DFT results

## lead zirconium oxide (space group I4/m), on the lattice of PbTiO3
DFT (PBE) results
avg. NN distance r_NN: 2.033 Å
average distance from the Zr site to its 4 nearest neighbors: 1.993 Å

## InAlSb2 (space group R3m), +6.75% shear strain between [11-20] and [0001]
DFT (PBE) results
avg. NN distance r_NN: 2.730 Å
shortest Al–neighbor distance in the first coordination shell: 2.693 Å
largest Al–ligand distance in the first coordination shell: 2.773 Å

## MgCuZn (space group Imma), +3% uniaxial strain along [100], other dimensions held
DFT (PBEsol) results
avg. NN distance r_NN: 2.639 Å
shortest Mg–neighbor distance in the first coordination shell: 2.888 Å
largest Mg–ligand distance in the first coordination shell: 3.111 Å

## BiIn2GaSe6 (space group R3), +1.8% shear strain between [11-20] and [0001]
DFT (PBE) results
avg. NN distance r_NN: 2.687 Å
shortest Se–neighbor distance in the first coordination shell: 2.627 Å
largest Se–ligand distance in the first coordination shell: 3.038 Å

## skutterudite cobalt triarsenide (space group Im-3), +3% shear strain between [001] and [110]
DFT (r2SCAN) results
avg. NN distance r_NN: 2.319 Å
shortest As–neighbor distance in the first coordination shell: 2.311 Å
largest As–ligand distance in the first coordination shell: 2.598 Å

## Hf3Zr2Se10 (space group P-3m1), +1% biaxial strain in the (0001) plane, other dimensions held
PBE+D3(BJ) results
avg. NN distance r_NN: 2.684 Å
shortest Se–neighbor distance in the first coordination shell: 2.680 Å
largest Se–ligand distance in the first coordination shell: 2.690 Å

## HfZrS2Se2, sheet, +3% biaxial strain in its plane
DFT (PBE) results
avg. NN distance r_NN: 2.621 Å
height difference Δz between the highest and lowest atoms: 2.928 Å
shortest Se–neighbor distance in the first coordination shell: 2.709 Å
largest Se–ligand distance in the first coordination shell: 2.739 Å

## zirconium(III) chloride (space group P63/mcm), +1.5% uniaxial strain along [1-100], other dimensions held
PBE+D3(BJ) results
avg. NN distance r_NN: 2.545 Å
shortest Zr–neighbor distance in the first coordination shell: 2.544 Å
largest Zr–ligand distance in the first coordination shell: 2.546 Å

## WMoTe4 (space group P-6m2), -2.4% biaxial strain in the (0001) plane, other dimensions held
rev-vdW-DF2 results
avg. NN distance r_NN: 2.719 Å
shortest W–neighbor distance in the first coordination shell: 2.722 Å
largest W–ligand distance in the first coordination shell: 2.722 Å

## InGa2Sb3 (space group C2221)
DFT (PBEsol) results
avg. NN distance r_NN: 2.679 Å
lattice constant a: 6.261 Å
b-axis lattice constant: 18.73 Å
c lattice constant: 6.246 Å
average distance from the Sb site to its 4 nearest neighbors: 2.708 Å

## Zr3SnS8, 2D slab
DFT (PBEsol) results
avg. NN distance r_NN: 2.555 Å
height difference Δz between the highest and lowest atoms: 2.932 Å
lattice constant a: 7.282 Å
average distance from the Zr site to its 6 nearest neighbors: 2.555 Å

## skutterudite iron triantimonide, -2.4% uniaxial strain along [111], other dimensions held
DFT (PBE) results
avg. NN distance r_NN: 2.528 Å
shortest Sb–neighbor distance in the first coordination shell: 2.526 Å
largest Sb–ligand distance in the first coordination shell: 2.541 Å

## SmTiO2S (space group P4/mmm), on the lattice of LaTiO2S
DFT (PBE) results
avg. NN distance r_NN: 2.245 Å
average distance from the Sm site to its 12 nearest neighbors: 3.025 Å

## SnGeS2 (space group Pmn21), +1.5% shear strain between [001] and [010]
rev-vdW-DF2 results
avg. NN distance r_NN: 2.555 Å
shortest Sn–neighbor distance in the first coordination shell: 2.658 Å
largest Sn–ligand distance in the first coordination shell: 2.667 Å

## Sc7InN8 (space group C2/m), +2.25% uniaxial strain along [010], other dimensions held
DFT (PBE) results
avg. NN distance r_NN: 2.239 Å
shortest Sc–neighbor distance in the first coordination shell: 2.199 Å
largest Sc–ligand distance in the first coordination shell: 2.322 Å

## GeSi4C (space group P3m1), +2% biaxial strain in the (0001) plane, other dimensions held
DFT (PBEsol) results
avg. NN distance r_NN: 2.158 Å
shortest Si–neighbor distance in the first coordination shell: 1.909 Å
largest Si–ligand distance in the first coordination shell: 2.400 Å